Simulation summary

thortveitite-type In2Ge2O7 / G0W0+BSE / n_BSE(589 nm) 1.879